monoclinic MoAuSe4 in P2/m / r2SCAN meta-GGA / mean distance from the Mo site to its 6 nearest neighbours: 2.546 Å